DFT results

According to GGA-PBEsol, a 2D form of As (ε_biax = -1% in plane) has an average in-plane stress (tensile positive) of -0.893 N/m. At the r²SCAN level, a sheet of Sb2Se2Te (+3% biaxial strain in its plane) shows an average in-plane stress (tensile positive) of 2.427 N/m. At the GGA-PBEsol level, a 2D form of GeSb2S4 (ε_biax = -0.5% in plane) (remark: doubtful) shows an average in-plane stress (tensile positive) of -0.730 N/m.